[DFT (r2SCAN)] zinc-blende gallium(III) antimonide, Sb_Ga center, net spin moment: 1 μB for charge +1, 0 μB for charge 0 (remark: one charge would lose its carrier to a band; such barriers missed their lab check, and real ones can be far lower): classical capture barrier from the configuration-coordinate curves (electron capture at charge +1) = 0.03 eV, Marcus capture barrier (electron capture at charge +1) = 0.03 eV, classical capture barrier from the configuration-coordinate curves (hole capture at charge 0) = 0.68 eV, Marcus capture barrier (hole capture at charge 0) = 0.98 eV